First-principles data

[PET-OMAD-S (machine-learned potential)] Br5K2STa (I4mm): mean atomic volume = 30 A^3/atom
[r2SCAN+D3(BJ)] Xe (P6_3/mmc) (remark: doubtful: two programs disagree under rVV10): mean atomic volume = 61 A^3/atom
[MACE-MPA-0 (machine-learned potential)] ZrNbSi2 (P-6m2), at 5 GPa: mean atomic volume = 17 A^3/atom
[r2SCAN] CdSe2Sn4Te3 (R3m): mean atomic volume = 30 A^3/atom